wet-etch step in which aqueous F⁻ breaks the Ti-O bond of the TiO2 cluster model Ti(OH)2F-OTi(OH)3, 3 additional explicit waters, etchant concentration 1 mol/L, via initial coordination of the entering group to the metal
functional: ωB97M-V/SMD//B3LYP-D4
remark: this method missed its lab check; the change with temperature is unreliable; the metal has fewer neighbors than in many solids, so may react far more easily than its film; the metal may hold too few waters; ωB97M-V's barriers on metals are below measured ones; forms with a further bridge, which can be much lower, were left out
Gibbs energy barrier at 80 °C (largest rise from the reactants or any minimum reached first): 46.6 kJ/mol
log10 of the Eyring rate per bond in s⁻¹ (80 °C, 1 mol/L of etchant): 6.0

the aqueous cleavage of the Si-O bond of Si(CH3)3-OSiH3 (a cluster model of a low-k organosilicate) by water, 3 further explicit waters, in pure water, direct path with no adduct
functional: ωB97M-V/SMD//B3LYP-D4
remark: this method missed its lab check; the change with temperature is unreliable
Gibbs energy barrier at 80 °C (largest rise from the reactants or any minimum reached first): 157.7 kJ/mol
log10 of the Eyring rate per bond in s⁻¹ (80 °C, in pure water): -10.5
Gibbs energy barrier at 160 °C (largest rise from the reactants or any minimum reached first): 170.8 kJ/mol
log10 of the Eyring rate per bond in s⁻¹ (160 °C, in pure water): -7.6

wet-etch step in which aqueous F⁻ breaks the Ge-Si bond of the SiGe cluster model GeH3-SiH3, explicit solvation by 3 extra waters, 1 molar etchant, direct channel, not via an adduct
functional: ωB97M-V/SMD//B3LYP-D4
remark: this method missed its lab check; the change with temperature is unreliable; ωB97M-V's barriers for Ge and SiGe are far above those from measured etch rates
Gibbs energy barrier at 80 °C (largest rise from the reactants or any minimum reached first): 171.9 kJ/mol
log10 of the Eyring rate per bond in s⁻¹ (80 °C, 1 mol/L of etchant): -12.6

aqueous reaction in which H2O2 oxidizes Ge(OH)3-H at its Ge–H bond, reactants plus 3 explicit H2O, etchant conc. 1 M, multistep oxidative route
functional: ωB97M-V/SMD//B3LYP-D4
remark: this method missed its lab check; the change with temperature is unreliable; probably too high, as this functional overestimates saddles with a long O-O bond; ωB97M-V's barriers for Ge and SiGe are far above those from measured etch rates
Gibbs energy barrier at 80 °C (largest rise from the reactants or any minimum reached first): 151.0 kJ/mol
log10 of the Eyring rate per bond in s⁻¹ (80 °C, 1 mol/L of etchant): -9.5

the aqueous cleavage of the Si-N bond of Si(NH2)3-N(CH3)2 (a cluster model of SiCN) by acid hydrolysis with H3O⁺, 3 further explicit waters, etchant at 1 mol/L, associative path
functional: ωB97M-V/SMD//B3LYP-D4
remark: this method missed its lab check; the change with temperature is unreliable; probably overstates the barrier, as another protonated group would leave first; ωB97M-V's Si-N barriers are far below those from measured etch rates
Gibbs energy barrier at 80 °C (largest rise from the reactants or any minimum reached first): 38.1 kJ/mol
log10 of the Eyring rate per bond in s⁻¹ (80 °C, 1 mol/L of etchant): 7.2
Gibbs energy barrier at 160 °C (largest rise from the reactants or any minimum reached first): 43.4 kJ/mol
log10 of the Eyring rate per bond in s⁻¹ (160 °C, 1 mol/L of etchant): 7.7

hydrolysis of the Si–F bond in SiH(SiH3)2–F (a cluster model of halogen-etched silicon) in aqueous solution, +3 explicit H2O, pure H2O, associative
functional: ωB97M-V/SMD//B3LYP-D4
remark: this method missed its lab check; the change with temperature is unreliable
Gibbs energy barrier at 80 °C (largest rise from the reactants or any minimum reached first): 78.2 kJ/mol
log10 of the Eyring rate per bond in s⁻¹ (80 °C, in pure water): 1.3
Gibbs energy barrier at 160 °C (largest rise from the reactants or any minimum reached first): 92.2 kJ/mol
log10 of the Eyring rate per bond in s⁻¹ (160 °C, in pure water): 1.8

the aqueous oxidation of the Ge-Te bond of GeH2(OH)-TeGeH3 (a cluster model of GeTe) by Br2, 3 further explicit waters, etchant at 1 mol/L, multistep oxidation
functional: ωB97M-V/SMD//B3LYP-D4
remark: this method missed its lab check; the change with temperature is unreliable; rough, as its top isn't a saddle
Gibbs energy barrier at 80 °C (largest rise from the reactants or any minimum reached first): 53.7 kJ/mol
log10 of the Eyring rate per bond in s⁻¹ (80 °C, 1 mol/L of etchant): 4.9

aqueous-phase oxidation of Ge(SiH3)3-SiH3 (a cluster representing SiGe) at the Ge-Si bond by the HO2⁻ ion, reactants plus 3 explicit H2O, etchant conc. 1 M, multistep oxidative route
functional: ωB97M-V/SMD//B3LYP-D4
remark: this method missed its lab check; the change with temperature is unreliable; the vibrations don't confirm a saddle; a lower path may exist; ωB97M-V's barriers for Ge and SiGe are far above those from measured etch rates
Gibbs energy barrier at 80 °C (largest rise from the reactants or any minimum reached first): 43.7 kJ/mol
log10 of the Eyring rate per bond in s⁻¹ (80 °C, 1 mol/L of etchant): 6.4